Computed values

Within Meep, on r2SCAN, Ge2TeSe (R-3m) (gap: own, wavelength: 248, period: 100, width: 30, height: 150) is found to have a wire-grid extinction ratio at 248 nm of 13.1 dB and a wire-grid transmittance at 248 nm of 45 %. Within Meep, on r2SCAN, HgAg2GeO4 (Fmm2) is found to have a wire-grid extinction ratio at 248 nm of 12.3 dB and a wire-grid transmittance at 248 nm of 60 %. Within Meep, on r2SCAN+U with the gap of HSE06, TiFeBiSrO6 (R3) is found to have a wire-grid extinction ratio at 248 nm of 23.5 dB and a wire-grid transmittance at 248 nm of 46 %. Within Meep, on r2SCAN+rVV10, PdAsSe (P2_13) is found to have a wire-grid extinction ratio at 248 nm of 23.2 dB and a wire-grid transmittance at 248 nm of 45 %. Within Meep, on r2SCAN, perovskite RuPbO3 (Pnma) is found to have a wire-grid extinction ratio at 248 nm of 32.8 dB and a wire-grid transmittance at 248 nm of 45 %. Y8As3S4 (C2/m) was studied in Meep, on r2SCAN, where its wire-grid extinction ratio at 248 nm equals 25.8 dB and its wire-grid transmittance at 248 nm equals 47 %. ZnCd2MgTe4 (I-4) (gap: HSE06, wavelength: 248, period: 100, width: 30, height: 210) was studied in Meep, on r2SCAN with the gap of HSE06, where its wire-grid extinction ratio at 248 nm equals 60.6 dB and its wire-grid transmittance at 248 nm equals 25 %. Within Meep, on r2SCAN+rVV10, InBi4Se7 (P-3m1) is found to have a wire-grid extinction ratio at 248 nm of 18.9 dB and a wire-grid transmittance at 248 nm of 49 %. Within Meep, on r2SCAN, FeScGe (P-62m) is found to have a wire-grid extinction ratio at 248 nm of 31.7 dB and a wire-grid transmittance at 248 nm of 45 %. Within Meep, on r2SCAN+U with the gap of HSE06, FeTi2(PO4)3 (R-3c) is found to have a wire-grid extinction ratio at 248 nm of 10.9 dB and a wire-grid transmittance at 248 nm of 62 %. Within Meep, on r2SCAN, α-VSr2O4 (I4/mmm) is found to have a wire-grid extinction ratio at 248 nm of 13.3 dB and a wire-grid transmittance at 248 nm of 58 %. Within Meep, on r2SCAN, Sc4S3 (Cmmm) is found to have a wire-grid extinction ratio at 248 nm of 20.3 dB and a wire-grid transmittance at 248 nm of 48 %. Within Meep, on r2SCAN with the gap of HSE06, double perovskite barium indium niobate is found to have a wire-grid extinction ratio at 248 nm of 0.3 dB and a wire-grid transmittance at 248 nm of 100 %. Ti7Al2O15 (C2/m) was studied in Meep, on r2SCAN, where its wire-grid extinction ratio at 248 nm equals 26.2 dB and its wire-grid transmittance at 248 nm equals 48 %. Within Meep, on r2SCAN+rVV10, Ni4As3Se5 (R3) is found to have a wire-grid extinction ratio at 248 nm of 26.5 dB and a wire-grid transmittance at 248 nm of 46 %. GdLa2O3 (P-3m1) was studied in Meep, on r2SCAN, where its wire-grid extinction ratio at 248 nm equals 4.1 dB and its wire-grid transmittance at 248 nm equals 68 %. ZnYSi (P6_3/mmc) was studied in Meep, on r2SCAN, where its wire-grid extinction ratio at 248 nm equals 30.1 dB and its wire-grid transmittance at 248 nm equals 47 %. Bi4Ca3 (Cmcm) was studied in Meep, on r2SCAN, where its wire-grid extinction ratio at 248 nm equals 22.6 dB and its wire-grid transmittance at 248 nm equals 46 %. Ag6RhF12 (R-3) was studied in Meep, on r2SCAN, where its wire-grid extinction ratio at 248 nm equals 1.9 dB and its wire-grid transmittance at 248 nm equals 78 %. Rb2Cu9CdV6O26 (Pm) was studied in Meep, on r2SCAN+U with the gap of HSE06, where its wire-grid extinction ratio at 248 nm equals 13.4 dB and its wire-grid transmittance at 248 nm equals 63 %. Within Meep, on r2SCAN, Be2Rh3Tb (P6/mmm) is found to have a wire-grid extinction ratio at 248 nm of 26.1 dB and a wire-grid transmittance at 248 nm of 45 %. Ag3YO4 (Pm-3n) was studied in Meep, on r2SCAN, where its wire-grid extinction ratio at 248 nm equals 24.6 dB and its wire-grid transmittance at 248 nm equals 47 %. Within Meep, on r2SCAN with the gap of HSE06, Ni3Cu2Li5O10 (P-1) is found to have a wire-grid extinction ratio at 248 nm of 19.8 dB and a wire-grid transmittance at 248 nm of 43 %. MgB2C2 (Pnnm) was studied in Meep, on r2SCAN with the gap of HSE06, where its wire-grid extinction ratio at 248 nm equals 28.5 dB and its wire-grid transmittance at 248 nm equals 45 %.